Within r2SCAN+rVV10//rev-vdW-DF2, the reaction Mo((CH3)3CN)2(N(CH3)2)2* → Mo((CH3)3CN)2(N(CH3)2)* + N(CH3)2* on Si-terminated Mo3Si(110) (remark: this method puts whole depositions too far uphill) is found to have a reaction energy for separately adsorbed reactants and products of -0.68 eV.
Within r2SCAN+rVV10, a surface In atom (bonded to 5 O, and to N of the adsorbate; 1.1 Å below the adsorbate-free surface's top heavy atom; one of 2 alike) beside the adsorbed product of the step O-H* + Sn(NMe2)4 → O-Sn(NMe2)3* + HNMe2 on hydroxyl-terminated bixbyite In₂O₃(111) with 3.4 bridging OH groups per square nanometer (adsorbate coverage of 0.56 per nm²) (remark: the product may have lower forms) is found to have a shortest In-O bond distance of 2.13 Å, a largest bond length d(In–O) of 2.40 Å and a substrate–adsorbate bond distance d(In–N) of 2.40 Å.
Within r2SCAN on r2SCAN+rVV10 geometries, the reaction B-O + HCl → B-Cl + H-O of one molecule with one B-O bond in borosilicate glass with four B to 15 Si (modelled as Si30B8O72) (at one 1.37 Å bond picked for a low transition state, with the attacked B bonded to 3 O, and the leaving O to 1 B and 1 Si at an angle of 130° to the bond) (remark: barely checked against measurements; the glass is a bond-switching model; probably about 0.2 eV too low, to judge by coupled cluster on molecules; the attacked bond doesn't fully break) is found to have a TS energy (relative to the isolated molecule and bare glass) of 0.67 eV and a barrier height from the molecule's lowest-energy configuration adjacent to the bond of 0.91 eV.
the fourth intermediate in the aqueous cleavage of the Ge-O bond of GeF3-OSiH3 (a cluster model of SiGe's oxide) by acid hydrolysis with H3O⁺ (3 further explicit waters, etchant at 1 mol/L, associative path; at this point: adduct) was studied in B3LYP-D4/C-PCM, where its length of the Ge–O bond to the leaving group equals 1.987 Å.